Crystal	Space group	Case	Method	Result
Na₂ZnPH(100) surface	P2₁/m	film 12.0 angstroms in thickness	HSE06	calculated band gap 1.61 eV
MgNiO3	R-3	(0001) surface, 13.5 Å film	r2SCAN+rVV10	electron affinity χ 6.50 eV